Relaxed structures from a DFT study of the gas-phase ligand exchange Ni(acac)2 + SiH2I2 → Ni(acac)I + SiH2IOC(CH3)(CHC(CH3)(O)); acac: acetylacetonate

They can include metastable forms and fragments. Learned potentials proposed many of the starting structures.

The products' complex (10 C, 16 H, 2 I, 1 Ni, 4 O and 1 Si atoms, triplet), relaxed in ωB97X-D3(BJ):
34
pbc="F F F"
Ni 1.328 1.139 0.56
C -4.593 1.748 -2.988
H -5.467 1.656 -2.331
H -4.816 1.327 -3.98
H -4.353 2.814 -3.129
C -3.386 1.069 -2.422
O -2.369 0.997 -3.2
C -3.377 0.529 -1.127
H -4.258 0.617 -0.495
C -2.279 -0.185 -0.669
C -2.26 -0.909 0.631
H -1.384 -0.571 1.205
H -2.121 -1.983 0.432
H -3.185 -0.749 1.198
O -1.182 -0.317 -1.371
C 1.338 -2.63 2.419
H 0.839 -3.147 1.584
H 2.144 -3.264 2.81
H 0.585 -2.467 3.205
C 1.835 -1.291 1.928
O 0.928 -0.505 1.502
C 3.209 -1.002 1.982
H 3.871 -1.774 2.376
C 3.786 0.237 1.64
C 5.263 0.455 1.858
H 5.402 1.33 2.511
H 5.759 -0.418 2.302
H 5.732 0.692 0.89
O 3.159 1.23 1.156
I -0.63 2.726 0.531
Si -0.663 0.627 -2.703
H -0.378 -0.169 -3.904
H -0.318 2.045 -2.599
I 1.843 0.141 -1.802

The reactants' complex (10 C, 16 H, 2 I, 1 Ni, 4 O and 1 Si atoms, triplet), relaxed in ωB97X-D3(BJ):
34
pbc="F F F"
Ni 0.16 0.369 0.689
C -1.689 1.291 -3.011
H -2.376 2.089 -3.321
H -2.148 0.31 -3.207
H -0.769 1.349 -3.614
C -1.314 1.377 -1.549
O -0.581 0.427 -1.13
C -1.773 2.47 -0.788
H -2.402 3.2 -1.297
C -1.505 2.693 0.577
C -2.103 3.903 1.256
H -2.731 3.564 2.095
H -1.291 4.512 1.682
H -2.704 4.518 0.574
O -0.786 1.957 1.324
C 2.894 -2.875 0.255
H 2.859 -3.93 0.556
H 3.787 -2.398 0.687
H 2.988 -2.819 -0.841
C 1.663 -2.113 0.684
O 1.685 -0.858 0.428
C 0.615 -2.796 1.31
H 0.74 -3.867 1.469
C -0.579 -2.203 1.785
C -1.594 -3.068 2.496
H -2.556 -2.994 1.967
H -1.286 -4.121 2.558
H -1.749 -2.671 3.511
O -0.891 -0.981 1.68
I 4.131 1.398 -3.656
Si 3.041 0.476 -1.689
H 4.071 -0.277 -0.96
H 1.888 -0.296 -2.167
I 2.305 2.366 -0.357

The reactants' complex (10 C, 16 H, 2 I, 1 Ni, 4 O and 1 Si atoms, triplet), relaxed in ωB97X-V:
34
pbc="F F F"
Ni 0.222 0.395 0.668
C -1.756 1.205 -2.972
H -2.481 1.974 -3.273
H -2.192 0.205 -3.126
H -0.863 1.274 -3.614
C -1.328 1.337 -1.529
O -0.525 0.437 -1.125
C -1.82 2.412 -0.761
H -2.51 3.101 -1.248
C -1.496 2.664 0.588
C -2.114 3.852 1.287
H -2.681 3.494 2.161
H -1.31 4.504 1.666
H -2.778 4.432 0.632
O -0.705 1.97 1.302
C 2.866 -2.897 0.23
H 2.805 -3.954 0.523
H 3.766 -2.444 0.674
H 2.971 -2.835 -0.866
C 1.649 -2.109 0.654
O 1.696 -0.855 0.397
C 0.585 -2.769 1.282
H 0.681 -3.844 1.443
C -0.59 -2.137 1.755
C -1.638 -2.964 2.463
H -2.588 -2.878 1.912
H -1.358 -4.023 2.55
H -1.805 -2.543 3.467
O -0.856 -0.904 1.647
I 4.37 1.48 -3.61
Si 3.183 0.529 -1.698
H 4.169 -0.264 -0.943
H 2.034 -0.221 -2.229
I 2.394 2.376 -0.306
